| formula | symmetry | case | theory | result |
|---|---|---|---|---|
| tetragonal SnHgSr2 | P4/mmm | - | r²SCAN | density of states within about 0.4 eV of the Fermi level 0.416 states/eV per atom |
| PtAuNiGa | P4/nmm | 1 + 1 superlattice | optB88-vdW | density of states within about 0.4 eV of the Fermi level 0.651 states/eV per atom |
| trigonal Sr2Ag2PBi | P3m1 | - | OFR2 | density of states within about 0.4 eV of the Fermi level 0.111 states/eV per atom |
| trigonal Ti2SeS | P-3m1 | SL with (m, n) = (4, 4) | HSE | density of states within about 0.4 eV of the Fermi level 0.399 states/eV per atom |
| rhombohedral RuCoFeGe | R-3m | SL with (m, n) = (2, 2) | TM | density of states within about 0.4 eV of the Fermi level 0.561 states/eV per atom; spin polarisation near the Fermi level -8.62 %; largest spin moment on one atom 2.999 μB |
| orthorhombic CuIrRuNb | Pmmm | - | LDA | density of states within about 0.4 eV of the Fermi level 0.771 states/eV per atom |
| orthorhombic PtPdV | Pmmm | SL with (m, n) = (1, 1) | GGA-PBEsol | density of states within about 0.4 eV of the Fermi level 0.761 states/eV per atom; shear modulus (Hill average) 112.4 GPa; Young's modulus (Hill average) 293.6 GPa; Poisson's ratio (Hill average) 0.306; longitudinal speed of sound in a polycrystal 5.368 km/s; transverse speed of sound in a polycrystal 2.840 km/s |
| orthorhombic Cu2Co | Cmcm | - | GGA-PBEsol | density of states within about 0.4 eV of the Fermi level 0.980 states/eV per atom; spin polarisation near the Fermi level -63.66 %; largest spin moment on one atom 1.520 μB |